Computed values

Compound; System; Theory; Remark; Standard free energy change ΔG° at 25 °C [kJ mol⁻¹]
aqueous conversion of [In(C7H5O2)(H2O)5]²⁺ (octahedral, singlet, ligand bound by 1 carboxyl O) to [In(C7H5O2)(H2O)6]²⁺ (pentagonal bipyramidal, singlet, ligand bound by 1 carboxyl O); "balanced by liquid water; ligand, in any protonation state: benzoate"; PBE0-D3(BJ)/SMD//B3LYP-D4 with no outer waters; not checked against measurements; 26.9